r²SCAN predicts that LiCuCoF6 (space group Pc) has an E_f of -2.29 eV atom⁻¹.
r²SCAN predicts that the cobalt indium tin germanide Co3InSnGe (space group Cmmm) has a V/N of 16.4 Å³/atom.